First-principles data

## Al-doped rutile TiO₂ with 2 Al replacing Ti and 1 O vacancy per 8 formula units, coherent epitaxial (110) film on MoO₂, most stable of the arrangements tested, P1 structure
LDA results
remark: not checked against measurements; the film keeps a shear from its dopants' order
in-plane strain ε∥ applied via the basal lattice parameter (> 0 for tension): 6.89 %
in-plane strain εc imposed through lattice constant c (tensile > 0): -5.78 %

## La-doped rutile TiO₂ with 2 La replacing Ti and 1 O vacancy per 8 formula units, coherent epitaxial (101) film on MoO₂, most stable of the arrangements tested, P1 structure
PBEsol results
remark: not checked against measurements; the rutile cell is probably only metastable; the rutile cell is partly reconstructed; for one orientation of the dopants; the film keeps a shear from its dopants' order
in-plane strain ε∥ applied via the basal lattice parameter (> 0 for tension): -4.26 %
in-plane strain εc imposed through lattice constant c (tensile > 0): -7.90 %